Simulation summary

TASK gives a complex of one oxygen vacancy and 2 hydrogen atoms near the interface of Al$_2$O$_3$ on the cation-terminated In$_{0.5}$Ga$_{0.5}$As(001) surface (0.1 Å below interface 1 on the In$_{0.5}$Ga$_{0.5}$As side, top Al$_2$O$_3$/cation-terminated In$_{0.5}$Ga$_{0.5}$As(001) interface) (remark: one site in one model; shallow levels aren't counted) a charge state with minimum formation energy at the In$_{0.5}$Ga$_{0.5}$As VBM of 2 e and a thermodynamically stable charge state at E$_F$ = E$_{CBM}$ in In$_{0.5}$Ga$_{0.5}$As of 0.00 e.